Simulation summary

Crystal & Symmetry & Theory & Remark & Formation energy from the elements [eV atom⁻¹] \\
\hline
Ir2Ag3 & R-3m, no. 166 & rVV10 & doubtful: it includes the strain energy of another functional's geometry & 0.29 \\